First-principles data

A Zn atom (neighbours O at 1.94, 1.96 and 2.01 Å; H at 1.62 Å; nearest metal Zn at 2.99 Å; 1.62 Å from the defect) at interstitial H (charge -1; as H on metal; nearest metals Zn at 1.6 Å, Zn at 1.8 Å, Ga at 2.6 Å, Zn at 2.7 Å and In at 3.2 Å) in a-InGaZnO4 was studied in LAK ΔSCF on r²SCAN geometries (remark: not checked against measurements; a learned potential made the glass; usually not the lowest form at this charge; without the cell's charged background, about 0.2 eV higher per unit of positive charge), where its E_B(Zn 2p) − ⟨E_B(Zn 2p, defect-free film)⟩ equals -0.52 eV.